[ωB97M-V/SMD//B3LYP-D4 with 12 explicit outer waters] [Ni(NH3)2(H2O)4]2+ in water, oct., spin mult. 3: net IAO charge on the outer-sphere waters = 0.40 e
[r²SCAN on r²SCAN+rVV10 geometries] amorphous Si4O5N2, reaction Si-N + H2O → Si-OH + H-N of one molecule with one Si-N bond, at one 1.73 Å bond picked as typical, with the attacked Si bonded to 2 O and 2 N, and the leaving N to 3 Si at angles of 131° and 131° to the bond (remark: barely checked against measurements; a learned potential made the glass; probably about 0.2 eV too low, to judge by coupled cluster on molecules; the attacked bond doesn't fully break; a higher saddle may lie on the way): energy of the activated complex relative to the free gas and the bare glass = 1.55 eV, reaction barrier measured from the molecule's most stable state beside the bond = 2.04 eV
[BEEF-vdW on rev-vdW-DF2 geometries] bare Mo(110), ordered monolayer of the amine C12H27N (R-NH2 → RNH2*, R = dodecyl), 4.09 molecules per nm², 2 per cell (remark: not checked against measurements): energy change per molecule on reaction of the gas with the uncoated surface (negative if energy is released) = -1.37 eV, Φ_bare = 4.80 eV
[rev-vdW-DF2//r²SCAN+rVV10] amorphous Ta2O5 film surface with an areal OH density of 4.7/nm², reaction [C5H7O2]* + Ru(EtCp)2 → EtCp* + [C5H7O2]Ru(EtCp)* (Ru(EtCp)2 = bis(ethylcyclopentadienyl)ruthenium) at a full inhibitor layer of acetylacetone (enol) (bound by Hacac + OH* → C5H7O2* + H2O; 3.1 per nm²), less one molecule per cell,, 1.27 nm² supercell (remark: not checked against measurements; one patch of a glass that a learned potential made; the slab has a lower form): reaction energy from the separated reactants to the adsorbed products = 2.00 eV
[r²SCAN ΔSCF on HSE06 geometries] Al2O3/Al0.25Ga0.75N(0001) interface, Al atom (bonded to 4 O at 1.73 to 1.80 Å; 2.5 Å from the defect's centre; 4.2 Å into the amorphous Al2O3 from the interface at the N face (000-1) of Al0.25Ga0.75N) at an O vacancy (charge +2; 3.2 Å into the amorphous Al2O3 from the interface at the N face (000-1) of Al0.25Ga0.75N) in a stack (remark: atoms' shifts narrowly missed their lab check; one small model of the interface; the glass has partly ordered; includes a wider rearrangement of the stack; atoms move off their sites; the frozen core made Al's shifts 12% off in test molecules): change in the same atom's Al 2p binding energy on introducing the defect = 0.51 eV
[transition-state theory with Eckart tunneling on PBE0-D3(BJ)//ωB97X-D3(BJ)] protonolysis reaction Ga(CH3)3(g) + N2H4(g) → Ga(NH2NH)(CH3)2(g) + CH4(g) (remark: the same calculation in ωB97M-V missed its lab check on rates): log10 of the high-pressure-limit rate constant (cm³ molecule⁻¹ s⁻¹) at 100 °C = -21.1, log10 of the high-pressure-limit rate constant (cm³ molecule⁻¹ s⁻¹) at 200 °C = -19.6, log10 of the high-pressure-limit rate constant (cm³ molecule⁻¹ s⁻¹) at 300 °C = -18.6, log10 of the high-pressure-limit rate constant (cm³ molecule⁻¹ s⁻¹) at 400 °C = -17.8
[hybrid DFT (HSE06)] Si2N2O [Cmc21], B on Si's site, charge +1, spin 1, about C1 symmetry, nucleus: Si with 1 O at 1.61 Å and 3 N at 1.70 to 1.82 Å, 3.4 Å from the atom with the most spin, mean of 2 alike (remark: the isotropic part lacks core polarization): eigenvalue of A(²⁹Si) closest to zero = 12.9 MHz, ²⁹Si principal hyperfine coupling constant (intermediate in magnitude) = 13.5 MHz, ²⁹Si principal hyperfine coupling constant of largest magnitude = 13.9 MHz
[transition-state theory on rev-vdW-DF2//r²SCAN+rVV10] W (110), bare, reaction Hf(NO3)4 → HfN4O12* (with its ring open) at a full inhibitor layer of acetylacetone (enol) (bound by Hacac → C5H7O2* + ½ H2; 2.7 per nm²), less one molecule per cell,, supercell area 1.48 nm², p_gas = 10 Pa (remark: not checked against measurements; an upper limit; its electronic state is in doubt; other bonds change too; with estimated vibrations): log10 of the net rate per site in s⁻¹ at 150 °C, ignoring competing reactions = 4.1, log10 of the net rate per site in s⁻¹ at 250 °C, ignoring competing reactions = 4.0, log10 of the net rate per site in s⁻¹ at 350 °C, ignoring competing reactions = 4.0
[rev-vdW-DF2] cyclo[CH2CH2CH2CH2CH2CH2CH2CH2] adsorbed on Si-terminated IrSi(011) (axes b < a < c) (remark: this method missed its lab check): surface binding energy of the adsorbate, Eb (negative if bound) = -0.64 eV, energy of formation from CH4(g) and H2(g) = 4.83 eV
[r²SCAN-D4//ωB97X-D3(BJ)] dissociative ionization of gaseous Mo(CO)6 to Mo(CO)5⁺ + CO + 2e⁻ by electron impact (remark: not checked against measurements): thermochemical reaction threshold ΔE(0 K) = 10.24 eV
[DFT (r2SCAN)] amorphous gallium zinc oxide with an atomic Ga:Zn ratio of 1:1, O atom (bonded to 4 Zn; 3.90 Å from the defect) at interstitial H (charge -1; as H on metal; nearest metals Zn at 1.7 Å, Zn at 1.9 Å, Ga at 2.4 Å, Ga at 3.2 Å and Zn at 3.3 Å) (remark: not checked against measurements; a learned potential made the glass; usually not the lowest form at this charge; without the cell's charged background, about 0.2 eV higher per unit of positive charge; with the core hole its sign may differ): O 1s binding energy shift in the initial-state approximation, relative to the O mean in the pristine film = 0.14 eV, initial-state chemical shift of the O 1s XPS binding energy from the same atom's defect-free value = 0.02 eV
[PBEsol ΔSCF on r²SCAN+rVV10 geometries] bare (0001)-oriented ruthenium surface, C atom (bonded to 3 H and N; C-N 1.45 Å; one of 4 alike) of intact adsorbed Sn(NMe2)4, adsorbed at a surface density of 0.99 × 10¹⁴ per cm² (remark: not checked against measurements; partly dissociated, with a bond stretched by over 18%; at best metastable, as a reacted form is lower): C 1s core-level shift (CLS) from C bonded to 3 H and one N in the isolated Sn(NMe2)4 molecule, aligned to the vacuum level by adding the adsorbate-free slab's work function = -1.02 eV
[r²SCAN+rVV10] otherwise hydrogen-terminated Si(110) surface, band of the umbrella of SiH3 bonded to Ge (one mode per cell) at the reacting site before the step SiH3* → SiH* + H2(g) (at two bonded surface atoms (Ge-SiH3 and Ge-H)), cell area 1.3 nm² (remark: not checked against measurements; this method's intensities are noisy on Si and Ge, and weak ones by twofold or more): absolute IR intensity A per cell (E-field perpendicular to the surface) = 110 km/mol
[BEEF-vdW on rescaled rev-vdW-DF2 geometries] Br in place of one Ni atom 3.3 Å below the Ni/Si-terminated NiSi(010) surface, axes b < a < c (remark: the same calculation in rev-vdW-DF2 missed its lab check on pure metals; metastable, as a structure with a displaced host atom lies lower; reference state: metastable, as a structure with a displaced host atom lies lower): segregation energy relative to the equivalent site 5.0 Å below the surface (negative if this site is favored) = -0.30 eV
[rev-vdW-DF2] CoCl2* + SiCl3* → CoCl* + SiCl4* on CoSi(100) (Co/Si termination) (remark: this method puts whole depositions too far uphill): reaction energy at infinite separation of the adsorbed species = 1.71 eV
[ωB97M-V//ωB97X-D3(BJ)] the gas-phase ion-pair formation e⁻ + Mo(C6H6)(CO)3 → Mo(CO)3⁻ + C6H6⁺ + e⁻ (remark: not checked against measurements): thermochemical reaction threshold ΔE(0 K) = 10.65 eV
[HSE06 on r²SCAN geometries] low-density amorphous InGaZnO4 (5.24 g/cm³), In atom (bonded to 6 O; to 5 O without the defect; 2.65 Å from the defect) at interstitial H (charge -1; as a hydroxyl; nearest metals Zn at 2.5 Å, In at 2.7 Å, In at 2.9 Å, Zn at 3.0 Å and In at 3.4 Å) (remark: such values missed their lab check, which had only other elements; a learned potential made the glass; the structure isn't a minimum in HSE06; it may ionize in a larger cell; metals trap two of the electrons, and in HSE06 such forms are almost never as stable as charge +1): quadrupole coupling constant C_Q of ¹¹⁵In = 353 MHz
[scalar-relativistic r²SCAN] an isolated pair of neutral Cu and Re atoms, lowest electronic state found, spin-unrestricted: ⟨S²⟩ value at R = 0.35 Å = 0.00, ⟨S²⟩ value at R = 0.4 Å = 0.00, ⟨S²⟩ value at R = 0.45 Å = 0.00, ⟨S²⟩ value at R = 0.5 Å = 0.00, ⟨S²⟩ value at R = 0.6 Å = 2.49, ⟨S²⟩ value at R = 0.7 Å = 2.04
[r²SCAN on HSE06 geometries] monoclinic ZrHfO4 [Pc, no. 7], defect pair of an O self-interstitial and an O self-interstitial, polar orthorhombic phase, Hf and Zr in alternate (001) planes, charge +1, spin 1/2, about C1 symmetry, nucleus: O with 1 O at 1.43 Å, 1 Zr at 2.10 Å and 1 Hf at 2.13 Å, part of the defect, 2.58 Å from the atom with the most spin (remark: this charge is never the stable one): ¹⁷O quadrupole coupling constant = -17.7 MHz, net spin within the atom's Voronoi cell = 0.035 electrons
[PBEsol on HSE06 geometries] h-BN [P6_3/mmc, no. 194], O replacing N, experimental lattice parameters, q = 0, S = 1/2, approximately Cs symmetry: sum of B atomic spin populations = 0.81 electrons, sum of N atomic spin populations = 0.14 electrons, sum of O atomic spin populations = 0.05 electrons
[PBE0-D3(BJ)//ωB97X-D3(BJ)] gas-phase dissociation IrCp(CO)(py) → IrCp(CO) + pyridine, py: pyridine (remark: not checked against measurements; a ground state's spin is unsure): bond dissociation energy D_0 = 1.86 eV
[PBE0-D3(BJ)] gas-phase reaction BiH2(tBu) → BiH + isobutane: magnitude of the imaginary frequency at the transition state = 1139 cm-1, interatomic distance between bismuth and hydrogen in the transition state, for the bond that breaks = 1.801 Å, interatomic distance between bismuth and carbon in the transition state, for the bond that breaks = 2.613 Å, length of the incipient C-H bond at the first-order saddle point = 1.582 Å
[scalar-relativistic PBE0] an isolated pair of neutral Mg and Cs atoms, lowest electronic state found, relative to the separate atoms (remark: not checked against measurements): pair interaction energy at an interatomic distance of 3 Å = 0.687 eV, pair interaction energy at an interatomic distance of 3.25 Å = 0.293 eV, pair interaction energy at an interatomic distance of 3.5 Å = 0.057 eV, pair interaction energy at an interatomic distance of 3.75 Å = -0.069 eV
[rev-vdW-DF2] reaction Ni(iPr-dad)2* + O* → Ni(CH3CH(CH3)NCHCHNC(CH3)CH3)(iPr-dad)* + OH* on Ni(111), iPr-dad: 1,4-diisopropyl-1,4-diazabutadiene: C-H separation at the saddle point for the dissociating bond = 1.53 Å, transition-state H–O distance for the bond being formed = 1.15 Å, abs(ν_imag) at the TS, rigid slab = 1208 cm-1, total net Bader charge of the adsorbed species in the TS geometry = -1.23 e, ZPE correction to Ea,fwd = -0.13 eV